Computed values

Formula  Case  Theory  Remark  Removal energy (at the easiest site found, with any ligands taken from the surface) [eV]
InP(110) surface carrying 10.9 adsorbed hydrogen atoms per nm², with no adsorbates beforehand  removal of one surface atom as PH3(g), cell area 1.47 nm²  RPBE//r2SCAN+rVV10  not checked against measurements; a rebuilt layer, which a real surface needn't reach; an upper bound  0.18
initially bare 4H-SiC(11-20) slab + 3.7 O nm⁻²  removal of one surface atom as SiO(g), cell area 1.07 nm²  r2SCAN+rVV10  not checked against measurements; a lower structure may exist; a rebuilt layer, which a real surface needn't reach; an upper bound  6.57
GaAs(110) surface carrying 17.7 adsorbed chlorine atoms per nm², with no adsorbates beforehand  removal of one surface atom as AsCl3(g), cell area 1.35 nm²  r2SCAN+rVV10  not checked against measurements; a rebuilt layer, which a real surface needn't reach; an upper bound  0.73
initially unpassivated ruthenium (10-10) surface with hydrogen adsorbed to an areal density of 8.7 atoms/nm²  removal of one surface atom as Ru(g), cell area 0.92 nm²  rev-vdW-DF2//r2SCAN+rVV10  not checked against measurements; an upper bound; its electronic state is in doubt; r2SCAN+rVV10's magnetism here may be an artefact  8.40
GaN(10-10), with one F on each top Ga and one H on each top N, after adsorbing 2.0 HF per nm²  removal of one surface atom as GaF3(g), 0.99 nm² cell  r2SCAN+rVV10  not checked against measurements; an upper bound  3.60
asymmetric-dimer Si0.5Ge0.5(100)-p(2×2) dosed from the pristine state to 4.9 adsorbed Cl per nm²  removal of one surface atom as GeCl4(g), cell area 1.23 nm²  HSE06//r2SCAN+rVV10  not checked against measurements; an upper bound; one random arrangement of the alloy  6.41
hydroxylated rutile SnO2(110) slab (OH_t = 4.7 nm⁻², OH_b = 4.7 nm⁻²) after OH→Br exchange of 9.3 nm⁻²  removal of one surface atom as SnBr4(g), cell area 1.29 nm²  rev-vdW-DF2//r2SCAN+rVV10  not checked against measurements; an upper bound; sensitive to the slab's thickness  1.74
I-covered Si(100) at 13.5 I atoms/nm², starting from the clean p(2×2) buckled-dimer surface  removal of one surface atom as SiI4(g), cell area 1.18 nm²  RPBE//r2SCAN+rVV10  not checked against measurements; a rebuilt layer, which a real surface needn't reach; an upper bound  -2.39
initially bare Au(100), after adsorbing 17.8 H per nm²  removal of one surface atom as Au(g), 1.34 nm² cell  r2SCAN+rVV10  not checked against measurements; a rebuilt layer, which a real surface needn't reach; an upper bound  4.03
amorphous SiO2 with free OH (rearranged, 5.5 HF adsorbed per nm²)  removal of one surface atom as H2O(g), cell area 1.45 nm²  rev-vdW-DF2//r2SCAN+rVV10  not checked against measurements; a rebuilt layer, which a real surface needn't reach; an upper bound; one patch of a glass that a learned potential made  0.52
hydroxylated (111) surface of bixbyite Y2O3 with 3.1 bridging OH groups per nm², following adsorption of 1.0 HF per nm²  removal of one surface atom as H2O(g), cell area 1.94 nm²  r2SCAN+rVV10  not checked against measurements; a rebuilt layer, which a real surface needn't reach; an upper bound  1.96
(001) surface of monoclinic WO3, bare at first, after ligand exchange of 3.7 O per nm² at a ratio of 2 Cl per O  removal of one surface atom as WO2Cl2(g), cell area 1.08 nm²  RPBE//r2SCAN+rVV10  not checked against measurements; an upper bound  0.55
Ge(111) surface with each top-layer Ge bonded to one Cl, after 7.2 O/nm² are adsorbed  removal of one surface atom as GeCl(g), cell area 1.25 nm²  HSE06//r2SCAN+rVV10  not checked against measurements; a rebuilt layer, which a real surface needn't reach; an upper bound  4.83
initially bare tetragonal SrTiO3(001), TiO2-ended, after replacing 2.5 O per nm² by 2 Cl each  removal of one surface atom as SrCl2(g), 1.21 nm² cell  r2SCAN+rVV10  not checked against measurements; an upper bound  6.68
MgO(111) fluorinated to 13.1 bridging F per nm², then loaded with 2.2 adsorbed HF per nm²  removal of one surface atom as MgF2(g), cell area 0.92 nm²  HSE06//r2SCAN+rVV10  not checked against measurements; an upper bound  4.52
initially bare TiN(100), after adsorbing 2.8 I per nm²  removal of one surface atom as TiI(g), 0.71 nm² cell  RPBE//r2SCAN+rVV10  not checked against measurements; an upper bound  6.75
initially bare amorphous HfO2, after adsorbing 5.0 HBr per nm²  removal of one surface atom as HfBr4(g), 1.20 nm² cell  r2SCAN+rVV10  not checked against measurements; a rebuilt layer, which a real surface needn't reach; an upper bound; one patch of a glass that a learned potential made  4.81
initially unpassivated iridium (100) surface with iodine adsorbed to an areal density of 10.2 atoms/nm²  removal of one surface atom as IrI3(g), cell area 1.18 nm²  RPBE//r2SCAN+rVV10  not checked against measurements; a rebuilt layer, which a real surface needn't reach; an upper bound  1.63
initially unpassivated tantalum (110) surface with chlorine adsorbed to an areal density of 4.3 atoms/nm²  removal of one surface atom as TaCl3(g), cell area 0.92 nm²  RPBE//r2SCAN+rVV10  not checked against measurements; an upper bound  7.14
initially bare Pd(100), after adsorbing 0.8 Cl per nm²  removal of one surface atom as Pd(g), 1.21 nm² cell  rev-vdW-DF2//r2SCAN+rVV10  not checked against measurements; an upper bound; its electronic state is in doubt; r2SCAN+rVV10's magnetism here may be an artefact  4.52
rearranged a-Si3N4 with F and NH, after exchanging 1.7 N per nm² for 3 F each  removal of one surface atom as SiF4(g), cell area 1.16 nm²  r2SCAN+rVV10  not checked against measurements; a rebuilt layer, which a real surface needn't reach; an upper bound; one patch of a glass that a learned potential made  3.12
ZrN(100) surface carrying 19.1 adsorbed fluorine atoms per nm², with no adsorbates beforehand  removal of one surface atom as NF3(g), cell area 0.84 nm²  r2SCAN+rVV10  not checked against measurements; a rebuilt layer, which a real surface needn't reach; an upper bound; the slab may be too thin  11.52
initially bare Rh(100), after adsorbing 7.0 S per nm²  removal of one surface atom as Rh(g), 1.15 nm² cell  RPBE//r2SCAN+rVV10  not checked against measurements; an upper bound; its electronic state is in doubt; r2SCAN+rVV10's magnetism here may be an artefact  6.11